Simulation summary

At the scalar-relativistic MP2 level, an isolated Fe⁰–Rb⁰ atom pair (lowest-lying state found, measured from the free-atom dissociation limit) (remark: not checked against measurements) shows a two-body interaction energy at 0.35 Å separation of 4370.5 eV, a two-body interaction energy at 0.4 Å separation of 2997.6 eV, a two-body interaction energy at 0.45 Å separation of 2141.1 eV, a two-body interaction energy at 0.5 Å separation of 1572.0 eV, a two-body interaction energy at 0.6 Å separation of 883.6 eV and a two-body interaction energy at 0.7 Å separation of 519.2 eV.
According to scalar-relativistic MP2, an isolated pair of neutral Cl and V atoms (lowest electronic state found, relative to the separate atoms) (remark: not checked against measurements) has a two-body interaction energy at 0.2 Å separation of 7565.8 eV, a two-body interaction energy at 0.25 Å separation of 4854.4 eV, a two-body interaction energy at 0.3 Å separation of 3192.7 eV, a two-body interaction energy at 0.35 Å separation of 2175.5 eV, a two-body interaction energy at 0.4 Å separation of 1539.9 eV and a two-body interaction energy at 0.45 Å separation of 1117.2 eV.